Simulation summary

compound & symmetry & case & functional & computed E$_{gap}$ [eV] & expt. \\
\hline
nitratine (NaNO$_{3}$) & - & - & HSE06 & 5.18 & - \\
Rb$_{2}$HgF$_{4}$ & I4/mmm, no. 139 & - & r²SCAN0 & 4.74 & - \\
BeSnAsP & Cc, no. 9 & - & r²SCAN+rVV10 & 0.96 & - \\
bixbyite In$_{2}$O$_{3}$ & - & - & an optimally tuned hybrid with spin-orbit coupling & 3.06 & optical gap = 3.7 eV \\
TlCaCl$_{3}$ & Cmcm, no. 63 & - & HSE06 & 5.04 & - \\
CaAgAsO4 & Cmcm & - & G0W0 with spin-orbit coupling & 3.67 & - \\
Ba$_{5}$P$_{2}$O$_{2}$ & Ima2, no. 46 & - & HSE06 & 1.86 & - \\
Rb2MgI4 & I4/mmm & start: r²SCAN & GW (G0W0@r²SCAN) & 5.09 & - \\